DFT results

According to r2SCAN+rVV10, Sn2SeCl2 [P-3m1] has a cell volume per atom of 28.3 Å3/atom.